We ran r2SCAN meta-GGA on SrCaGe2O6 (space group P4/mmm) (1 + 1 superlattice) (remark: doubtful) and found that its hole mass (harmonic mean over directions) is 0.946 m_e.
When cesium bismuth sulfide (CsBiS$_2$) (space group R3m) is calculated with MN15-L, the hole mass (harmonic mean over directions) is 1.647 m_e.
When ordered CuAl$_{0.5}$Ga$_{0.5}$Te$_2$ (space group Pc) (periodic 2/2 multilayer) is calculated with r2SCAN meta-GGA, the hole mass (harmonic mean over directions) is 0.228 m_e.
When ordered Si$_{0.5}$Ge$_{0.5}$S$_2$ (space group I$\bar{4}$) (periodic 1/1 multilayer) is calculated with rSCAN, the hole mass (harmonic mean over directions) is 1.191 m_e.
We ran r2SCAN meta-GGA on CsScTe2 (space group R-3m) and found that its hole mass (harmonic mean over directions) is 0.328 m_e.
We ran r2SCAN meta-GGA on barium lithium arsenide (BaLiAs) (space group Cmcm) and found that its hole mass (harmonic mean over directions) is 0.427 m_e.
We ran DFT (PBEsol) on ordered LiTa$_{0.5}$Nb$_{0.5}$FeSn (space group Pmn2$_1$) (periodic 2/2 multilayer) (remark: doubtful) and found that its hole mass (harmonic mean over directions) is 0.889 m_e.
We ran r2SCAN meta-GGA on RuPS (space group P21/c) and found that its hole mass (harmonic mean over directions) is 0.694 m_e.
When ordered Sr$_{0.5}$Ca$_{0.5}$AgAs$_{0.5}$P$_{0.5}$ (space group P3m1) (periodic 1/1 multilayer) is calculated with r2SCAN meta-GGA, the hole mass (harmonic mean over directions) is 0.067 m_e, the shear modulus (Hill average) is 36.26 GPa, the Young's modulus (Hill average) is 90.90 GPa, the Poisson's ratio (Hill average) is 0.253, the longitudinal speed of sound in a polycrystal is 4.491 km/s and the transverse speed of sound in a polycrystal is 2.581 km/s.
When Ba2AlGaSn2H2 (space group P3m1) (2 + 2 superlattice) is calculated with TASK, the hole mass (harmonic mean over directions) is 0.137 m_e.
We ran DFT (PBEsol) on SrY$_2$Se$_2$S$_2$ (space group P2/m) (periodic 3/3 multilayer) and found that its hole mass (harmonic mean over directions) is 0.593 m_e.
We ran DFT (PBEsol) on cesium manganese cadmium bromide (Cs$_2$MnCdBr$_6$) (space group P$\bar{6}$m2) (periodic 2/2 multilayer) (remark: not the ground state; doubtful) and found that its hole mass (harmonic mean over directions) is 1.558 m_e.